DFT results

Within PET-OMat-S (machine-learned potential), a neutral Al vacancy (V_Al) in tetragonal LaZn2Al2 in I4/mmm (relative to the pure elements, supercell of 25 atoms) is found to have a formation energy E_f of 1.65 eV.
A neutral Ca vacancy (V_Ca) (site 2 of 2) in tetragonal Ca3Pd4Al4 in I-42m (relative to the pure elements, supercell of 33 atoms) was studied in PBEsol, where its formation energy E_f equals 2.71 eV.
Within HSE06, a neutral I vacancy (V_I) (site 3 of 3) in orthorhombic ordered Rb0.8K0.2I in Immm (relative to the pure elements, supercell of 30 atoms) is found to have a formation energy E_f of 3.82 eV.
Within r²SCAN, a neutral Se antisite on the Te site (Se_Te) in rhombohedral Y8SiTe3Se3 in R-3m (relative to the pure elements, supercell of 30 atoms) is found to have a formation energy E_f of -0.88 eV.
Neutral interstitial Te (Te_i) in rhombohedral MgZn6Te7 in R3m (relative to the pure elements, supercell of 42 atoms) was studied in HSE06 (remark: doubtful: it includes the strain energy of another functional's geometry), where its formation energy E_f equals 1.95 eV.
A neutral Zn vacancy (V_Zn) (site 2 of 3) in monoclinic ordered Mg0.2Hg0.2Zn0.6Te in Cm (relative to the pure elements, supercell of 30 atoms) was studied in PET-OMAD-S (machine-learned potential), where its formation energy E_f equals 2.28 eV.
Within SevenNet-l3i5 (machine-learned potential), a neutral Ni antisite on the Co site (Ni_Co) in tetragonal FeCoPtNi in I-4m2 (relative to the pure elements, supercell of 32 atoms) is found to have a formation energy E_f of -0.27 eV.
A neutral Tl antisite on the Pb site (Tl_Pb) in monoclinic Tl2PbHfSe4 in C2/c (relative to the pure elements, supercell of 32 atoms) was studied in r2SCAN+SOC (remark: doubtful: it includes the strain energy of another functional's geometry), where its formation energy E_f equals 0.85 eV.
A neutral Ga vacancy (site 4 of 6) in InGa6AlP8 in P1 (32-atom cell, from the pure elements) was studied in r²SCAN, where its formation energy E_f equals 3.03 eV.
Within HSE06, a neutral Se vacancy (next to 1 Cu and 3 Pd) in Pd5CuSe8 in I-4m2 (28-atom cell, from the pure elements) (remark: doubtful: it includes the strain energy of another functional's geometry) is found to have a formation energy E_f of 0.83 eV.
Within r2SCAN+rVV10, a neutral Co antisite on the Al site (Co_Al) (site 1 of 3) in orthorhombic TiCo6Al5 in Cmmm (relative to the pure elements, supercell of 36 atoms) (remark: doubtful: it includes the strain energy of another functional's geometry) is found to have a formation energy E_f of 0.80 eV.
A neutral Cu antisite on the Zr site (Cu_Zr) in cubic ZrAuCu4 in F-43m (relative to the pure elements, supercell of 24 atoms) was studied in HSE06 (remark: doubtful: it includes the strain energy of another functional's geometry), where its formation energy E_f equals 2.19 eV.